Computed values

intermetallic TaV (space group Cmmm, no. 65)
functional: r²SCAN+rVV10
net magnetization: 0.00 μB per atom

cristobalite-type BAsO4(100)
functional: r²SCAN+rVV10
ionisation energy I at the semilocal level: 10.35 eV
semilocal EA: 4.86 eV

actinium nickel boride (AcNi4B) (space group P6/mmm, no. 191)
functional: r²SCAN
net magnetization: 0.00 μB per atom

arsenic-doped ZnTe with a dopant concentration of 10^18.2 cm⁻³, annealed at 250 °C after growth at 500 °C, an anion share of 0.51 and a hydrogen partial pressure of 10^−1 bar
functional: our DFT code (r²SCAN)
log10 of the hole concentration in cm⁻³: 18.05
thermodynamic supersaturation: -0.358 eV

intermetallic Pd2CuAg5(001) (space group P4/mmm, no. 123)
functional: r²SCAN
remark: on the first side of (001), nearest to Ag
r²SCAN barrier height Eb for dissociative chemisorption of gaseous H2: 1.03 eV
EFS(H2 dissociation, adjacent fragments, r²SCAN): 0.49 eV
r²SCAN transition state energy for dissociative chemisorption of H2: 1.03 eV

intermetallic NaLa (space group P-3m1, no. 164)
functional: r²SCAN
degree of elongation of the equilibrium particle shape: 1
particle flatness (Wulff model): 2.22
area fraction of the dominant facet family in the Wulff shape: 52 %
{0001} Wulff area fraction: 52 %

intermetallic Ca3Ni7In2(0001) (space group R3m, no. 160), no spin
functional: r²SCAN
surface energy σ: 0.97 J m⁻²

crystal of CuGaO2 grown at anion share 1, copper share 1 and a temperature of 900 °C, with beryllium doping of 10^18.5 per cm³
functional: VASP (PBEsol with hybrid band edges)
log10 of the number of compensating elementary charges per cm³: 19.77

calcium rhodium germanide (CaRh2Ge2) (space group I4/mmm, no. 139)
functional: r²SCAN
ΔEf: -0.87 eV per atom

barium magnesium bismuth fluoride (BaMgBiF) (space group P4/nmm, no. 129)
functional: r²SCAN
ΔEf: -2.10 eV per atom

Ti3Sr4GeO12 (space group Im-3m, no. 229)
functional: rev-vdW-DF2
mass density: 5.35 g cm⁻³

1700 °C-grown cubic BN (anion share 1) Be-doped to 10^19.4 cm⁻³
functional: our DFT code (r²SCAN)
remark: an upper limit
log10 of the number of compensating elementary charges per cm³: 12

intermetallic Cs2Pt7 (space group P6/m, no. 175)
functional: r²SCAN
average volume per atom: 29.8 Å3/atom

scandium titanium arsenide (Sc2Ti8As11) (space group P-6m2, no. 187)
functional: r²SCAN
mass density: 5.59 g cm⁻³
energy relative to competing phases: 47 meV per atom
cohesion energy: 4.73 eV per atom
total density of states (TDOS) at EF: 0.48 per eV per atom

Zn3Na4Sb2O10 (space group Cm, no. 8)
functional: r²SCAN
ΔEf: -1.71 eV per atom

B19 IrW
functional: r²SCAN
mass density: 20.99 g cm⁻³
cohesion energy: 7.85 eV per atom
total density of states (TDOS) at EF: 0.59 per eV per atom

ZrSi2N4 (space group P-3m1)
functional: r²SCAN+rVV10
net magnetization: 0.00 μB per atom

Y2CF2 (space group P-3m1, no. 164)
functional: r²SCAN
average volume per atom: 14.7 Å3/atom

Cs2Ge2O3 (space group I213)
functional: r²SCAN
mass density: 4.77 g cm⁻³
energy relative to competing phases: 62 meV per atom
cohesion energy: 4.08 eV per atom

Cr³⁺-doped Rb2NaGaF6 at 4.7 GPa
functional: embedded-cluster CASCI(3,5) on r²SCAN orbitals
energy of the ²E state: 1.966 eV
⁴T_2 absorption band maximum: 1.813 eV
Eem: 1.490 eV

SrPtP (space group P21/c)
functional: r²SCAN
mass density: 7.47 g cm⁻³
energy relative to competing phases: 68 meV per atom
cohesion energy: 4.81 eV per atom
total density of states (TDOS) at EF: 0.06 per eV per atom

lanthanum platinum boride (LaPt3B) (space group P4mm, no. 99)
functional: r²SCAN
average volume per atom: 16.8 Å3/atom

CaZnOS (space group P63mc)
functional: r²SCAN
net magnetization: 0.00 μB per atom

zinc aluminum rhodium oxide (ZnAl2Rh2O7) (space group R3m, no. 160), (11-20) surface plane
functional: r²SCAN
ionization potential: 5.02 eV

Ni4B3 (space group C2/c)
functional: r²SCAN
ΔEf: -0.28 eV per atom
measured: Ni4B3 (orthorhombic, Pnma): formation enthalpy = -179.1 kJ/mol (298 K)

GaP, doped with 10^17.7 cm⁻³ Be, grown at 700 °C with anion share 0.2 and 10^−2 bar of hydrogen, annealed at 500 °C
functional: VASP (PBEsol with hybrid band edges)
log10 of the hole concentration in cm⁻³: 17.63
acceptor ionisation energy: 0.0392 eV
thermodynamic supersaturation: -0.397 eV

CdGa2S4 (space group P-4m2)
functional: HSE06+D3
calculated band gap: 1.77 eV
measured: CdGa2S4 (I-4): band gap = 3.44 eV (298 K, direct; nature of gap disputed, absorption)

intermetallic SrLaGa (space group Cmcm, no. 63)
functional: PBE
net magnetization: 0.00 μB per atom

lanthanum thorium nitride (LaThN2) (space group Pmmn, no. 59), (010) surface plane
functional: r²SCAN
surface energy σ: 0.93 J m⁻²

GaP with 5×10¹⁶ cm⁻³ Mg at +0.4% strain
functional: effective-mass theory with HSE06 parameters and dopant level
impurity binding energy: 45.6 meV
⟨r²⟩^(1/2): 2.48 nm

intermetallic BaSrY2Pd4 (space group Pmm2, no. 25)
functional: r²SCAN
ΔEf: -0.73 eV per atom

GaOBr (space group Pca21), (010) surface
functional: HSE06, with the vacuum from r²SCAN+rVV10
IP (HSE06, most stable facet): 7.67 eV
HSE06 electron affinity: 4.36 eV